Simulation summary

1. NbNi2 (P6/mmm, No. 191): AM05 E_f -0.16 eV atom⁻¹
2. HfNb3Sn2 (Amm2, No. 38): SCAN+rVV10 E_f -0.26 eV atom⁻¹